Computed values

Calculations on monoclinic Cs6Cd2O5 [C2/m, no. 12] with hybrid DFT (HSE06) yield a calculated direct band gap of 2.85 eV.
With hybrid DFT (HSE06), we obtain for tetragonal Cs2KAuF6 [P4/mmm, no. 123] a calculated direct band gap of 2.34 eV.
Measurements on Mg2SiO4 (forsterite, Pnma) find a band gap of 8.7 eV (300 K, normal-incidence specular reflectance). Calculations on orthorhombic magnesium orthosilicate (Mg2SiO4) [Cmc21, no. 36] with hybrid DFT (HSE06) yield a calculated direct band gap of 6.75 eV.
With HSE06+D3, we obtain for Tl5Lu3Y2O10 [C2/m] a calculated direct band gap of 2.62 eV, a mass density of 9.61 g/cm³ and an energy above the convex hull of competing phases of 40 meV/atom.
With DFT (r2SCAN), we obtain for trigonal LiYZnBi2 [P3m1, no. 156] a calculated direct band gap of 0.20 eV.
Calculations on tetragonal magnesium acetylide (MgC2) [P42/mnm, no. 136] with DFT (r2SCAN) yield a calculated direct band gap of 3.26 eV.
Calculations on rhombohedral Ca7Gd2O10 [R-3m, no. 166] with DFT (r2SCAN) yield a calculated direct band gap of 4.09 eV.
Calculations on spinel cadmium aluminate with r2SCANh yield a calculated direct band gap of 4.32 eV, a mass density of 5.25 g/cm³ and an energy above the convex hull of competing phases of 27 meV/atom.
Calculations on Sc(ClO4)(SO4) [Fmm2] with PBE0 yield a calculated direct band gap of 6.55 eV and a mass density of 2.50 g/cm³.
With hybrid DFT (HSE06), we obtain for NaBe2F5 [Cc] a calculated direct band gap of 9.37 eV.
With DFT-PBE, we obtain for orthorhombic Cs2Zn3S4 [Ibam, no. 72] a calculated direct band gap of 2.72 eV.
Calculations on tetragonal Li4GeSe4 [I-42m, no. 121] with HSEsol yield a calculated direct band gap of 3.38 eV and a mass density of 3.44 g/cm³.